Computed values

CaCoMg2 (No. 63) | DFT-PBEsol | calculated E_gap 0.00 eV
YCuSn2S4 (P2/m) | DFT-PBEsol | calculated E_gap 0.29 eV
AsF3 (arsenic(III) fluoride) (No. 40) | HSEsol | calculated E_gap 6.76 eV
AuCuPtSc (No. 47), +0.75% biaxial strain in the (001) plane | hybrid DFT (HSE06) | calculated E_gap 0.00 eV
GaHfSb2Zr5 (No. 38), -2% biaxial strain in the (001) plane | DFT (LDA) | calculated E_gap 0.00 eV
F6PtZn (No. 163) | DD-r²SCANH | calculated E_gap 6.44 eV
GeOSr3 (No. 62), +1.5% biaxial strain in the (001) plane, other dimensions held | DFT-PBEsol | calculated E_gap 0.36 eV
KAg3ZnC6N6 (P312) | GW (G₀W₀@HSE06) | calculated E_gap 5.16 eV
CdAg3 (P63/mmc), -0.75% biaxial strain in the (0001) plane | hybrid DFT (HSE06) | calculated E_gap 0.00 eV
Ba2SnTe3 (No. 15) | hybrid DFT (HSE06) | calculated E_gap 2.26 eV
CsNa2O4P (No. 121), on the lattice of CsNa2VO4 | DFT-PBEsol | calculated E_gap 3.74 eV
ordered PbHgS0.5Te1.5 (No. 156), on the lattice of Cd2Hg2STe3 | LAK | calculated E_gap 0.16 eV